Calculated properties

DFT (PBEsol) gives amorphous Ti60B15N25 (melt-quenched) (remark: some light atoms bonded to each other; a learned potential made the glass) a density of 4.78 g/cm3.